PBEsol on rescaled r²SCAN geometries predicts that a free-standing [110] NW (diameter 0.6 nm) of cubic HfN (hafnium nitride) (Fm-3m) (8 atoms per unit cell, composition Hf4N4) (remark: not checked against measurements) has an excess energy with respect to bulk at 0 K of 1.321 eV atom⁻¹ and an excess energy per unit nominal surface area at 0 K of 2.82 J m-2.
r²SCAN on HSE06 geometries gives B_Ge-S_Ge in diamond-cubic germanium (at the measured lattice, charge 0, spin 1/2, about Cs symmetry, nucleus: B with 1 S at 2.01 Å and 3 Ge at 2.13 to 2.18 Å, part of the defect, 4.16 Å from the atom with the most spin) a boron-11 quadrupole coupling constant (QCC) of 1.11 MHz and a Voronoi spin population of the atom of 0.013 electrons.
PW6B95-D3(BJ)//ωB97X-D3(BJ) gives the product complex of the gas-phase abstraction Al(CH3CH(CH3)O)(CH3)2 + O → Al(CH3CH(CH2)O)(CH3)2 + OH (triplet state) (remark: not checked against measurements) an enthalpy relative to the separated reactants at 298 K of -219.1 kJ/mol.
r²SCAN predicts that B on Al's site next to C on N's site in wurtzite AlN (P63mc) (charge -1, Cs symmetry, local vibrational mode: the only one, shared by the defect's B and C) (remark: may lie within the host's longitudinal optical band) has a fraction of the mode's kinetic energy localized on the defect's C atom of 0.39, a fraction of the mode's kinetic energy localized on the defect's B atom of 0.35, a fraction of the mode's kinetic energy on an N atom 1.75 Å from the defect's B (larger fraction of 2 such atoms) of 0.02, a mode kinetic energy fraction on N at 1.69 Å from the defect's B of 0.02, a fraction of the mode's kinetic energy on an N atom 1.75 Å from the defect's B (smaller fraction of 2 such atoms) of 0.02 and a polar angle θ of the displacement relative to c (defect C) of 72 °.
LAK on r²SCAN geometries predicts that an O atom (bonded to 3 Ga; 3.61 Å from the defect) (the higher in coupling of 2 such) at interstitial H (charge -1; as a hydroxyl; nearest metals Ga at 2.4 Å, Ga at 2.6 Å, Ga at 3.0 Å, Ga at 3.4 Å and Ga at 3.4 Å) in Ga2O3 in the amorphous phase (remark: such values missed their lab check; a learned potential made the glass; metals trap two of the electrons; includes a lasting rearrangement of the glass) has a ¹⁷O quadrupolar coupling constant C_Q of 5.47 MHz.
PBEsol ΔSCF on r²SCAN+rVV10 geometries predicts that a B atom (in B2H5; bonded to 3 H and B, and to Ti of the surface) of the adsorbed product of the step B2H6 → H* + B2H5* (B2H6 dissociates at its B-H bond) on bare TiN(100) surface (at a coverage of 0.86/nm²) (remark: not checked against measurements; the product may have lower forms) has a vacuum-referenced B 1s binding-energy shift (work function of the adsorbate-free surface added) vs. gas-phase B2H6 (B bonded to 4 H and B) of -4.44 eV.
r²SCAN ΔSCF gives O_P-P_In in zinc-blende indium phosphide (charge +1, atom: P with 3 P at 2.25 Å, part of the defect) (remark: such values missed their lab check, which had only other elements; one k-point can split like atoms by about 0.3 eV) a P 2p XPS chemical shift relative to the defect-free host of 2.08 eV, an initial-state contribution to the P 2p core-level shift relative to the perfect crystal of 1.80 eV and a final-state term of the P 2p CLS (referenced to the defect-free bulk) of 0.28 eV.
LAK on r²SCAN geometries gives a Zn atom (bonded to 4 O at 1.96 to 2.06 Å) in a-Ga-Zn-O (cation ratio Ga:Zn = 2:1) (non-defective cell, melt-quench realization 7) (remark: such values missed their lab check; a learned potential made the glass) a ⁶⁷Zn quadrupole coupling constant (C_Q) of 14.5 MHz.